First-principles data

TlAgTe (Pnma, #62) / r²SCAN+rVV10 / electron DOS mass mde: 0.69 m₀ / conduction-band effective DOS at room temperature: 1.4e+19 cm^-3 / energy of the next conduction band above the lowest one: 0.00 eV / mh: 0.62 m₀ / valence band DOS mass: 1.2 m₀ / effective density of states in the valence band at room temperature: 3.1e+19 cm^-3
Y2MgVO6 (C2/m, #12) / r²SCAN+U / electron DOS mass mde: 6.0 m₀ / conduction-band effective DOS at room temperature: 3.7e+20 cm^-3 / ΔE to next CB (same spin): 0.07 eV / mh: 18 m₀ / valence band DOS mass: 18 m₀ / effective density of states in the valence band at room temperature: 1.9e+21 cm^-3
Rb2BiPuTe4 (P2/m) / r²SCAN+rVV10 / electron DOS mass mde: 7.9 m₀ / conduction-band effective DOS at room temperature: 5.5e+20 cm^-3 / ΔE to next CB (same spin): 0.12 eV / mh: 0.66 m₀ / valence band DOS mass: 2.3 m₀ / effective density of states in the valence band at room temperature: 8.5e+19 cm^-3
Cs2SrAs2O7 (C2/c, #15) / DFT-r2SCAN / electron DOS mass mde: 0.47 m₀ / conduction-band effective DOS at room temperature: 8.1e+18 cm^-3 / energy of the next conduction band above the lowest one: 0.78 eV / mh: 11 m₀ / valence band DOS mass: 9.8 m₀ / effective density of states in the valence band at room temperature: 7.7e+20 cm^-3
Ba3Sc2Bi4 (C2/m) / r²SCAN+rVV10 / electron DOS mass mde: 4.5 m₀ / conduction-band effective DOS at room temperature: 2.4e+20 cm^-3 / energy of the next conduction band above the lowest one: 0.10 eV / mh: 0.87 m₀ / valence band DOS mass: 2.0 m₀ / effective density of states in the valence band at room temperature: 7.1e+19 cm^-3
K2Ni3S4 (Fddd) / DFT-r2SCAN / electron DOS mass mde: 4.2 m₀ / conduction-band effective DOS at room temperature: 2.1e+20 cm^-3 / energy of the next conduction band above the lowest one: 0.12 eV / mh: 2.4 m₀ / valence band DOS mass: 5.6 m₀ / effective density of states in the valence band at room temperature: 3.4e+20 cm^-3
AcGaAlH (P3m1, #156) / DFT-r2SCAN / electron DOS mass mde: 0.67 m₀ / conduction-band effective DOS at room temperature: 1.4e+19 cm^-3 / energy of the next conduction band above the lowest one: 1.53 eV / mh: 0.16 m₀ / valence band DOS mass: 0.28 m₀ / effective density of states in the valence band at room temperature: 3.7e+18 cm^-3
Ra2YOsO6 (Fm-3m) / DFT-r2SCAN / electron DOS mass mde: 1.3 m₀ / conduction-band effective DOS at room temperature: 3.6e+19 cm^-3 / ΔE to next CB (same spin): 0.58 eV / mh: 2.4 m₀ / valence band DOS mass: 3.5 m₀ / effective density of states in the valence band at room temperature: 1.6e+20 cm^-3